Computed values

Crystal  Symmetry  Functional  Result
hexagonal TiS₂ (titanium disulfide)  P6₃mc  r2SCAN+rVV10  Ti 3d PDOS per atom integrated over occupied states 2.6; S 3p PDOS per atom integrated over occupied states 4.5; centroid of the occupied S 3p PDOS (E_VBM = 0) -3.00 eV
hexagonal Ni₂Al₅  P6₃/mmc  r2SCAN  Ni 3d PDOS per atom integrated over occupied states 8.9; occupied Ni 3d band center relative to the Fermi level -2.93 eV; Al 3p PDOS per atom integrated over occupied states 2.2; occupied Al 3p band center relative to the Fermi level -4.60 eV
triclinic C₂₃H₁₆S  P1̄  r2SCAN+rVV10  C 2p PDOS per atom integrated over occupied states 3.1; H 1s PDOS per atom integrated over occupied states 0.7; centroid of the occupied H 1s PDOS (E_VBM = 0) -6.08 eV; S 3p PDOS per atom integrated over occupied states 4.0; centroid of the occupied S 3p PDOS (E_VBM = 0) -3.79 eV
monoclinic Ta₃MoS₈  Cm  r2SCAN+rVV10  Ta 5d PDOS per atom integrated over occupied states 3.8; Mo 4d PDOS per atom integrated over occupied states 5.1; occupied Mo 4d band center relative to the Fermi level -2.89 eV; S 3p PDOS per atom integrated over occupied states 4.4; occupied S 3p band center relative to the Fermi level -3.20 eV
cubic Ba₂PuTiO₆  Fm3̄m  r2SCAN+U  Ba 5p PDOS per atom integrated over occupied states 5.9; centroid of the occupied Ba 5p PDOS (E_VBM = 0) -11.75 eV; Pu 6d PDOS per atom integrated over occupied states 1.6; centroid of the occupied Pu 6d PDOS (E_VBM = 0) -3.56 eV; Pu 5f PDOS per atom integrated over occupied states 4.8; centroid of the occupied Pu 5f PDOS (E_VBM = 0) -1.32 eV
monoclinic La₃MgIn₃  C2/m  r2SCAN  La 5d PDOS per atom integrated over occupied states 2.0; occupied La 5d band center relative to the Fermi level -1.30 eV; La 4f PDOS per atom integrated over occupied states 0.1; occupied La 4f band center relative to the Fermi level -0.79 eV; In 5s PDOS per atom integrated over occupied states 1.2; occupied In 5s band center relative to the Fermi level -5.31 eV
tetragonal AcRhSiN  P4/nmm  r2SCAN  Ac 6d PDOS per atom integrated over occupied states 1.6; occupied Ac 6d band center relative to the Fermi level -3.33 eV; Ac 5f PDOS per atom integrated over occupied states 0.4; occupied Ac 5f band center relative to the Fermi level -3.59 eV; Rh 4d PDOS per atom integrated over occupied states 8.3; occupied Rh 4d band center relative to the Fermi level -3.30 eV
monoclinic As₂Te₂O₉  Cc  r2SCAN  Te 5p PDOS per atom integrated over occupied states 1.8; centroid of the occupied Te 5p PDOS (E_VBM = 0) -5.07 eV; O 2p PDOS per atom integrated over occupied states 4.9; centroid of the occupied O 2p PDOS (E_VBM = 0) -2.97 eV
monoclinic La₂Mn₂C₂N  C2/m  r2SCAN  C 2p PDOS per atom integrated over occupied states 3.3; occupied C 2p band center relative to the Fermi level -3.19 eV; N 2p PDOS per atom integrated over occupied states 4.0; occupied N 2p band center relative to the Fermi level -4.55 eV
orthorhombic PuRuB₂  Pnma  r2SCAN  Pu 6d PDOS per atom integrated over occupied states 2.4; occupied Pu 6d band center relative to the Fermi level -3.42 eV; Pu 5f PDOS per atom integrated over occupied states 5.1; occupied Pu 5f band center relative to the Fermi level -1.47 eV; Ru 4d PDOS per atom integrated over occupied states 7.0; occupied Ru 4d band center relative to the Fermi level -2.84 eV
monoclinic Ba₃U₄O₁₂  C2/m  r2SCAN+U  O 2p PDOS per atom integrated over occupied states 4.8; centroid of the occupied O 2p PDOS (E_VBM = 0) -4.09 eV
Cr2Pd9Sn  P4/mmm  r2SCAN  Cr 3d PDOS per atom integrated over occupied states 4.8; occupied Cr 3d band center relative to the Fermi level -1.80 eV; Pd 4d PDOS per atom integrated over occupied states 9.3; occupied Pd 4d band center relative to the Fermi level -2.79 eV; Sn 5s PDOS per atom integrated over occupied states 1.4; occupied Sn 5s band center relative to the Fermi level -7.80 eV
cubic barium yttrium tantalate  -  r2SCAN  O 2p PDOS per atom integrated over occupied states 5.1; centroid of the occupied O 2p PDOS (E_VBM = 0) -1.70 eV
LaY2Cu2Al7  R-3m  r2SCAN  Cu 3d PDOS per atom integrated over occupied states 9.7; occupied Cu 3d band center relative to the Fermi level -3.60 eV; Al 3p PDOS per atom integrated over occupied states 2.3; occupied Al 3p band center relative to the Fermi level -3.16 eV
orthorhombic BaAgIn₂Sn  Imm2  r2SCAN  In 5p PDOS per atom integrated over occupied states 2.4; occupied In 5p band center relative to the Fermi level -2.89 eV; Sn 5s PDOS per atom integrated over occupied states 1.4; occupied Sn 5s band center relative to the Fermi level -7.56 eV; Sn 5p PDOS per atom integrated over occupied states 3.2; occupied Sn 5p band center relative to the Fermi level -2.49 eV
cubic ZrPtSn  F4̄3m  r2SCAN  Zr 4d PDOS per atom integrated over occupied states 3.0; centroid of the occupied Zr 4d PDOS (E_VBM = 0) -2.18 eV; Pt 5d PDOS per atom integrated over occupied states 8.9; centroid of the occupied Pt 5d PDOS (E_VBM = 0) -3.83 eV; Sn 5s PDOS per atom integrated over occupied states 1.4; centroid of the occupied Sn 5s PDOS (E_VBM = 0) -7.59 eV
tetragonal DyCo₂B₂  I4/mmm  r2SCAN  Dy 5d PDOS per atom integrated over occupied states 2.1; occupied Dy 5d band center relative to the Fermi level -3.34 eV; Co 3d PDOS per atom integrated over occupied states 7.8; occupied Co 3d band center relative to the Fermi level -2.42 eV; B 2p PDOS per atom integrated over occupied states 2.6; occupied B 2p band center relative to the Fermi level -3.55 eV
LiNiPaS3  P21/m  r2SCAN  Ni 3d PDOS per atom integrated over occupied states 8.8; centroid of the occupied Ni 3d PDOS (E_VBM = 0) -1.75 eV; Pa 6d PDOS per atom integrated over occupied states 2.8; Pa 5f PDOS per atom integrated over occupied states 1.7; centroid of the occupied Pa 5f PDOS (E_VBM = 0) -2.12 eV; S 3p PDOS per atom integrated over occupied states 4.5
orthorhombic Fe₃Ni₃Si₂  Pmmm  r2SCAN  Fe 3d PDOS per atom integrated over occupied states 6.8; occupied Fe 3d band center relative to the Fermi level -3.01 eV; Ni 3d PDOS per atom integrated over occupied states 8.9; occupied Ni 3d band center relative to the Fermi level -2.45 eV; Si 3p PDOS per atom integrated over occupied states 3.1; occupied Si 3p band center relative to the Fermi level -5.00 eV
rhombohedral LaPd₄Cu₂Al  R3̄m  r2SCAN  Cu 3d PDOS per atom integrated over occupied states 9.8; occupied Cu 3d band center relative to the Fermi level -2.57 eV; Al 3p PDOS per atom integrated over occupied states 2.2; occupied Al 3p band center relative to the Fermi level -4.13 eV
tetragonal NiRu₄Ir₄  I4/mmm  r2SCAN  Ni 3d PDOS per atom integrated over occupied states 8.8; occupied Ni 3d band center relative to the Fermi level -2.00 eV; Ru 4d PDOS per atom integrated over occupied states 7.2; occupied Ru 4d band center relative to the Fermi level -3.41 eV; Ir 5d PDOS per atom integrated over occupied states 7.8; occupied Ir 5d band center relative to the Fermi level -3.88 eV
triclinic C₂₀H₈CoN₆S₈  P1̄  r2SCAN+rVV10  H 1s PDOS per atom integrated over occupied states 0.7; centroid of the occupied H 1s PDOS (E_VBM = 0) -6.44 eV; S 3p PDOS per atom integrated over occupied states 3.7; centroid of the occupied S 3p PDOS (E_VBM = 0) -4.12 eV
orthorhombic CaLaCr₂O₆  Pmn2₁  r2SCAN+U  O 2p PDOS per atom integrated over occupied states 5.0; centroid of the occupied O 2p PDOS (E_VBM = 0) -3.11 eV
Rh5Pd  Cmmm  r2SCAN  Rh 4d PDOS per atom integrated over occupied states 8.1; occupied Rh 4d band center relative to the Fermi level -3.02 eV; Pd 4d PDOS per atom integrated over occupied states 9.1; occupied Pd 4d band center relative to the Fermi level -3.59 eV
cubic RuRhGaSi  F4̄3m  r2SCAN  Ru 4d PDOS per atom integrated over occupied states 7.6; occupied Ru 4d band center relative to the Fermi level -3.28 eV; Rh 4d PDOS per atom integrated over occupied states 8.4; occupied Rh 4d band center relative to the Fermi level -3.93 eV; Ga 4s PDOS per atom integrated over occupied states 1.0; occupied Ga 4s band center relative to the Fermi level -8.63 eV
triclinic KMn(SeO₄)₂  P1̄  r2SCAN  K 3p PDOS per atom integrated over occupied states 6.0; centroid of the occupied K 3p PDOS (E_VBM = 0) -11.68 eV; Mn 3d PDOS per atom integrated over occupied states 4.9; centroid of the occupied Mn 3d PDOS (E_VBM = 0) -3.07 eV; Se 4p PDOS per atom integrated over occupied states 1.4; centroid of the occupied Se 4p PDOS (E_VBM = 0) -6.56 eV
tetragonal Mn₂Co₂RhPtAl₂  P4̄m2  r2SCAN  Mn 3d PDOS per atom integrated over occupied states 5.6; occupied Mn 3d band center relative to the Fermi level -2.33 eV; Co 3d PDOS per atom integrated over occupied states 7.9; occupied Co 3d band center relative to the Fermi level -1.63 eV; Rh 4d PDOS per atom integrated over occupied states 8.5; occupied Rh 4d band center relative to the Fermi level -2.91 eV
orthorhombic InGaSn₂S₅  Cmc2₁  r2SCAN+rVV10  Sn 5s PDOS per atom integrated over occupied states 1.8; centroid of the occupied Sn 5s PDOS (E_VBM = 0) -5.68 eV; Sn 5p PDOS per atom integrated over occupied states 1.6; S 3p PDOS per atom integrated over occupied states 4.6; centroid of the occupied S 3p PDOS (E_VBM = 0) -3.31 eV
monoclinic Na₂RuH₂F₈  C2/m  r2SCAN  Ru 4d PDOS per atom integrated over occupied states 5.6; centroid of the occupied Ru 4d PDOS (E_VBM = 0) -4.00 eV; H 1s PDOS per atom integrated over occupied states 0.3; centroid of the occupied H 1s PDOS (E_VBM = 0) -8.49 eV; F 2p PDOS per atom integrated over occupied states 5.6; centroid of the occupied F 2p PDOS (E_VBM = 0) -4.80 eV
cubic BaPd₃Rh₄O₁₂  Im3̄  r2SCAN  O 2p PDOS per atom integrated over occupied states 4.9; occupied O 2p band center relative to the Fermi level -4.32 eV
cubic Ho₃Cu₃Sb₄  I4̄3d  r2SCAN  Ho 5d PDOS per atom integrated over occupied states 2.2; centroid of the occupied Ho 5d PDOS (E_VBM = 0) -2.87 eV; Cu 3d PDOS per atom integrated over occupied states 9.7; centroid of the occupied Cu 3d PDOS (E_VBM = 0) -3.62 eV; Sb 5s PDOS per atom integrated over occupied states 1.6; centroid of the occupied Sb 5s PDOS (E_VBM = 0) -9.58 eV
C5H2Cl2N4  P212121  r2SCAN+rVV10  Cl 3p PDOS per atom integrated over occupied states 5.0; centroid of the occupied Cl 3p PDOS (E_VBM = 0) -2.74 eV